Simulation summary

* SrBi4Cu3O12 in Im-3: r²SCAN net spin moment 0.00 μ_B/atom